With r²SCAN on HSE06 geometries, we obtain for a C-on-Si antisite adjacent to a C-on-Si antisite in 3C-SiC (3C polytype, charge +1, spin 1/2, about Cs symmetry, nucleus: C with 4 Si at 1.88 to 1.89 Å, 2.93 Å from the atom with the most spin, mean of 2 alike) an atomic spin population (Voronoi partitioning) of 0.037 electrons.
Calculations on a C atom (in C7H19N2Sn; bonded to 3 H and N; one of 4 alike) of the adsorbed product of the step O-H* + Sn(iPr)(NMe2)3 → O-Sn(iPr)(NMe2)2* + HNMe2 on hydroxylated wurtzite ZnO(0001), with 5.6 bridging OH per nm² (coverage 0.92 per nm²) with HSE06 ΔSCF on r²SCAN+rVV10 geometries (remark: its lab check passed, but had no case like this; the slab has an unscreened polarization field; the slab's own field lowers the top's lines by roughly 0.2 eV against the substrate's; the product may have lower forms) yield a BE(C 1s) relative to E_vac of the surface prior to adsorption (single-line experimental calibration) of 288.95 eV.
Calculations on an O atom (neighbours Ga at 1.82 Å (which has 4 O), In at 2.08 Å (4 O), In at 2.17 Å (5 O); 2.42 Å from the defect) at an O vacancy (charge +2; the missing O was bonded to 3 In and 1 Ga; nearest metals Ga at 2.2 Å, In at 2.3 Å, In at 2.8 Å and Ga at 3.9 Å) in non-crystalline In–Ga–Zn oxide with [In]:[Ga]:[Zn] = 10:1:1 (smeared by 1 eV, energy axis anchored to the peak position measured for ZnO) with r²SCAN with a full core hole (remark: not checked against measurements; a learned potential made the glass; includes a lasting rearrangement of the glass) yield a σ_peak (O K-edge absorption, 1st of 2 peaks) of 0.92 Mb and a σ_abs at O K-edge peak 2 of 2 of 0.88 Mb.
With LAK on r²SCAN geometries, we obtain for a Zn atom (bonded to 4 O; 2.17 Å from the defect) at an O vacancy holding one H (charge +1; as H on metal; the missing O was bonded to 4 Zn; nearest metals Zn at 1.9 Å, Zn at 2.0 Å, Zn at 2.2 Å, Zn at 2.3 Å and Zn at 2.7 Å) in amorphous indium-zinc oxide (1:5 In:Zn) (remark: such values missed their lab check; a learned potential made the glass; the sign means little, as η is near 1) a C_Q(⁶⁷Zn) of 14.9 MHz.
Calculations on adsorbed atomic Br on the (0001) surface of Ru (P6₃/mmc, no. 194) (close-packed type A step with a fourfold microfacet, unreconstructed (011̄9) vicinal slab, step types alternating between A and B, terraces of mean width 10.5 Å, 8.1 Å of step length per Br atom, step-bound Br in 2-fold coordination with step-edge Ru) with r²SCAN+rVV10 on rescaled PBEsol geometries (remark: not checked against measurements) yield a relative energy ΔE with respect to the most favorable terrace site of -0.20 eV.
With HSE06, we obtain for an O vacancy near an interface of the Hf₀.₅Zr₀.₅O₂/SiO₂/Si(001) stack (3.6 Å into the amorphous Hf0.5Zr0.5O2 from interface 2, the first interface of SiO2 with Hf0.5Zr0.5O2, at a site bonded to 1 Hf + 3 Zr) (remark: one site in one model; one charge is only metastable; the glass itself may hold the carrier; the defect moves or rebonds away from this site; a nearby site is lower; a lower state of another sort isn't counted; not converged with the cell's size; a lower structure may be missing; this method missed its lab check) an Et − Ev (+2/+1), Si of 1.60 eV, a separation of the Si conduction-band bottom from the +2/+1 charge-state transition level, E_CBM − ε of -0.48 eV, a trap energy ET − EV for the +2/+1 transition, with respect to the a-SiO₂ valence band of 5.08 eV, a (+2/+1) charge transition level below the CBM of amorphous SiO₂ of 2.40 eV, a trap energy ET − EV for the +2/+1 transition, with respect to the a-Hf₀.₅Zr₀.₅O₂ valence band of 4.76 eV and a (+2/+1) charge transition level below the CBM of amorphous Hf₀.₅Zr₀.₅O₂ of 0.55 eV.
With HSE06, we obtain for Mg on Zr's site next to interstitial H in monoclinic ZrO2 (P21/c) (charge 0, spin 1/2, about C1 symmetry, nucleus: Zr with 7 O at 2.08 to 2.19 Å, 2.08 Å from the atom with the most spin) (remark: this charge is never the stable one) an e²qQ/h (⁹¹Zr) of -37.1 MHz, an EFG asymmetry (Vxx − Vyy)/Vzz of 0.44, an atomic spin population (Voronoi partitioning) of -0.019 electrons, a Ns↑ − Ns↓ in the atom's PAW sphere of -0.003 electrons, a p-orbital spin population in the atom's PAW sphere of -0.001 electrons and a Nd↑ − Nd↓ in the atom's PAW sphere of -0.015 electrons.
With PBEsol on r²SCAN geometries, we obtain for Si diffusion via vacancies in Au (Fm3̄m, no. 225) (Au-site substitutional–vacancy pair, vacancy also on the Au site) (remark: not checked against measurements) a highest saddle-point energy for solute jumps, relative to the most stable solute–vacancy pair of 0.01 eV.
Calculations on SiO2 (P41212) (α-cristobalite structure, in tension along [110], other stresses relaxed) with RPBE (remark: the same calculation in r2SCAN missed its lab check; in r2SCAN an instability sets in before the peak; the crystal gives way abruptly) yield an ideal tensile strength (ITS, first local maximum in true stress) of 56.5 GPa.
With r2SCAN, we obtain for an H atom (of a hydroxyl; nearest O at 0.986 and 1.67 Å; its O has Zn at 2.00 Å (which has 4 O), Zn at 2.03 Å (4 O), Zn at 2.11 Å (4 O)) at interstitial H (charge -1; as a hydroxyl; nearest metals Zn at 2.4 Å, Zn at 2.5 Å, Zn at 2.5 Å, Ga at 2.5 Å and Zn at 2.9 Å) in amorphous In-Ga-Zn oxide (In:Ga:Zn = 1:1:2) (remark: such values missed their lab check, which had only other elements; a learned potential made the glass; it may ionize in a larger cell; metals trap two of the electrons, and in HSE06 such forms are almost never as stable as charge +1) a ²H NMR quadrupolar coupling parameter C_Q of 0.222 MHz and an electric-field-gradient (EFG) asymmetry η of 0.04.
Calculations on the reactant complex of the gas-phase reaction Ru(C2H5)Cp(CO)2 + SiF(OH)(OSiH3)2 → Ru(OSiF(OSiH3)2)Cp(CO)2 + C2H6 (singlet; second reactant: a molecular model of a silanol beside a fluoride; surface modeled: silica) with ωB97X-D3(BJ) yield a hydrogen–carbon distance for the bond that the reaction forms of 2.57 Å and a Mayer bond order of the H–C bond formed in the reaction of 0.00.
With r²SCAN+rVV10, we obtain for the reaction Si-H + HBr → Si-Br + H2 of one molecule with one Si-H bond in hydrogenated amorphous silicon (a-Si:H) containing 10% hydrogen (H₁₂Si₁₀₈ supercell) (at one 1.49 Å bond picked for a low transition state, with the attacked Si bonded to H at 1.49, Si at 2.37, Si at 2.42 and Si at 2.48 Å, and the leaving H to 1 Si, with the molecule beside it, before it reacts) (remark: a learned potential made the glass) a Si···H separation of the attacked centre and the leaving atom of 1.48 Å, a distance of the molecule's bromine atom from the attacked silicon atom of 3.86 Å, a r(Br_mol···H_transferred) of 1.49 Å and a H–H distance between the leaving and transferred atoms of 2.39 Å.